Computed values

crystal & symmetry & system & method & electron affinity χ [eV] \\
\hline
BN & - & sheet & vdW-DF-C09 & 1.4 \\
Pb$_3$HgSeTe$_3$ & Amm2 & (010) surface plane, film thickness 12.1 Å & DFT (PBEsol) & 3.9 \\